rVV10 gives HgSeSnTe in Pm ((100) plane strained biaxially by +1.6%, remaining dimensions unchanged) a calculated bandgap energy of 0.00 eV.

PBEsol predicts that Cu3InO2 in R-3m (P = 7.5 GPa) (remark: without LO-TO splitting) has a highest Γ-point phonon frequency of 609 cm^-1.

SevenNet-l3i5 (machine-learned potential) predicts that FeMn3Ni12 in P4/mmm (+1.5% isotropic strain within the (001) plane) has a volume of 11.3 Å³/atom.

PBE predicts that ordered Ge0.25Si0.75C in Cm (-2% isotropic strain within the (001) plane) has a volume of 11.0 Å³/atom.

MACE-MPA-0 (machine-learned potential) predicts that AgCu4NiSn2 in Pm (+0.8% biaxial strain in the (010) plane) has a total energy per atom referenced to zero strain of 0.784 meV/atom and a mean in-plane normal stress in the tension-positive convention of 1.027 GPa.

PBE gives Ge2N4Si in P21/m (-2.4% isotropic strain within the (010) plane) a lattice constant a of 7.778 angstrom, a b-axis length of 3.095 angstrom, a cell parameter along the c axis of 7.807 angstrom, a calculated density of 4.659 g/cm^3, an average nearest-neighbor distance of 1.775 angstrom and a smallest first-neighbour distance of germanium of 1.828 angstrom.

PBE predicts that O6RuSnSr2 in C2/m (+3% axial strain along [001] at fixed cross-section) has an average nearest-neighbor distance of 2.144 angstrom, a smallest first-neighbour distance of tin of 2.091 angstrom and a maximum first-shell Sn–neighbour separation r_max of 2.132 angstrom.

PBEsol predicts that Al4TaTi in Amm2 (uniaxial strain ∥ [010]: -1%) has a maximum first-shell Ta–neighbour separation r_max of 2.998 angstrom and a ⟨ε_⊥⟩ of 0.277 %.

PBEsol gives Al3RhTi2 in Pmm2 a DOS within ~0.4 eV of E_F of 0.757 states/eV per atom.

PBEsol predicts that FGaMnO5Sr2 in Pmmm (applied [100]–[001] shear of +4.5%) (remark: not the ground state) has an average nearest-neighbor distance of 2.036 angstrom, a smallest first-neighbour distance of strontium of 2.572 angstrom and a maximum first-shell Sr–neighbour separation r_max of 2.845 angstrom.

PBEsol predicts that GeHf2O6Pb in P4/mmm has an enthalpy of formation of -2.41 eV/atom.

PBE gives wurtzite GaN in P63mc (cell parameters taken from AlN) a static dielectric constant of 9.4. Experiment gives unstrained GaN (P63mc) a static permittivity of 9 (300 K).